First-principles data

1. pristine W(110), trichloro(cyclopentadienyl)hafnium adsorbed on a full inhibitor layer of butanethiol (bound by BuSH → C4H9S* + ½ H2; 6.1 per nm²), less one molecule per cell,, 1.48 nm² cell, gas at 10 Pa: transition-state theory on optB88-vdW//r²SCAN+rVV10 (remark: not checked against measurements; the reference layer relaxed to a lower form; with estimated vibrations) log10 θ_mol,eq (fractional, non-reactive) at 250 °C -8.4
2. clean TiN(100), reaction Ru(cymene)(chd) → Ru(chd)* + cymene* (Ru(cymene)(chd) = (1,3-cyclohexadiene)(p-cymene)ruthenium) at a full inhibitor layer of butanethiol (bound by BuSH → C4H9S* + ½ H2; 5.6 per nm²), less one molecule per cell,, 1.78 nm² cell, gas at 10 Pa: transition-state theory on optB88-vdW//r²SCAN+rVV10 (remark: not checked against measurements; a surface atom is drawn up, over an unknown barrier; from a constrained structure, not a true saddle; its electronic state is in doubt; the final products' energy is unknown; the reference layer relaxed to a lower form; with estimated vibrations) base-10 logarithm of the per-site net rate in s⁻¹ at 150 °C, assuming no competing reactions -74.0, base-10 logarithm of the per-site net rate in s⁻¹ at 250 °C, assuming no competing reactions -60.3, base-10 logarithm of the per-site net rate in s⁻¹ at 350 °C, assuming no competing reactions -51.0
3. amorphous HfO2 film surface with an areal OH density of 6.7/nm², reaction O-H* + Hf(OiPr)4 → O-Hf(OiPr)3* + iPrOH (Hf(OiPr)4 = tetraisopropoxohafnium) at a full inhibitor layer of aniline (bound by aniline + OH* → C6H6N* + H2O; 4.2 per nm²), less one molecule per cell,, 1.19 nm² cell: HSE06-D3(BJ)//r²SCAN+rVV10 (remark: not checked against measurements; a surface atom is drawn up, over an unknown barrier; one patch of a glass that a learned potential made) energy change of reaction from isolated reactants to adsorbed products -0.47 eV, reaction energy to the fully separated products, referenced to the separated reactants 0.24 eV
4. amorphous SiO2 with 4.1 OH per nm², reaction RuCpEt(CO)2 → Ru(C5H5)Et(CO)* + CO (RuCpEt(CO)2 = dicarbonyl(cyclopentadienyl)(ethyl)ruthenium) at a full inhibitor layer of acetic acid (bound by AcOH + OH* → C2H3O2* + H2O; 3.4 per nm²), less one molecule per cell,, 1.45 nm² cell: ωB97M-V//r²SCAN+rVV10 (remark: not checked against measurements; one patch of a glass that a learned potential made; the slab has a lower form) energy change of reaction from isolated reactants to adsorbed products 0.88 eV
5. amorphous MoO3 with 4.1 OH/nm² (model of the native oxide on Mo), reaction O-H* + HfCl4 → O-HfCl3* + HCl at a full inhibitor layer of pyridine (bound by pyridine → C5H4N* + H*; 2.0 per nm²), less one molecule per cell,, 1.46 nm² cell, gas at 10 Pa: transition-state theory on r²SCAN+rVV10 (remark: not checked against measurements; a structure isn't fully relaxed; one patch of a glass that a learned potential made; with estimated vibrations) activation energy from the local Arrhenius slope for gaseous product desorption at 250 °C 0.45 eV, log10 A (s⁻¹) for desorption of the gaseous product at 250 °C 15.6, common logarithm of k_des in s⁻¹ for the volatile product at 250 °C 11.2
6. bare Ru(0001), reaction MeSO3H → O3SMe* + H* (by O-H scission; MeSO3H = methanesulfonic acid), 1.01 nm² cell: RPBE//r²SCAN+rVV10 (remark: r2SCAN+rVV10 missed its lab check on barriers) E_TS relative to the separated reactants 0.36 eV
7. pristine Mo(110), reaction MoO2Cl2 → MoO2Cl2* (between the inhibitors) at a full inhibitor layer of CF3C2H4SH (bound by CF3C2H4SH → C3H4SF3* + ½ H2; 5.9 per nm²), less one molecule per cell,, 1.54 nm² cell, gas at 10 Pa: transition-state theory on optB88-vdW//r²SCAN+rVV10 (remark: not checked against measurements; from a constrained structure, not a true saddle; the reference layer relaxed to a lower form; the top may be a constrained point on the way into the layer; with estimated vibrations) activation energy of the reaction from the adsorbed state, from the local Arrhenius slope at 400 °C 0.68 eV, lg(k/s⁻¹) for the reaction starting from the adsorbed state, 400 °C 7.1, log10(k_rev/s⁻¹) at 400 °C -6.9, log10 of the reactive sticking probability at 400 °C -6.5
8. amorphous Al2O3 film surface with an areal OH density of 7.2/nm², reaction Ru(dmpd)2 → Ru(dmpd)* + dmpd* (Ru(dmpd)2 = bis(2,4-dimethylpentadienyl)ruthenium), 2.22 nm² cell, gas at 10 Pa: transition-state theory on r²SCAN+rVV10 (remark: this method missed its lab check on sticking probabilities; a higher saddle may lie on the way; an approximate top, which may be no true saddle; one patch of a glass that a learned potential made; other bonds change too; the product can fall back, so it assumes a further step that takes 1 s; the slab has a lower form; with estimated vibrations) base-10 logarithm of the per-site net rate in s⁻¹ at 150 °C, assuming no competing reactions -28.6, base-10 logarithm of the per-site net rate in s⁻¹ at 250 °C, assuming no competing reactions -26.0, base-10 logarithm of the per-site net rate in s⁻¹ at 350 °C, assuming no competing reactions -24.3, base-10 logarithm of the per-site net rate in s⁻¹ at 450 °C, assuming no competing reactions -23.0